formula & space group & method & directionally averaged hole effective mass (harmonic mean) [m_e] \\
\hline
SrAl2TiO6 & R32 & PBE & 1.367 \\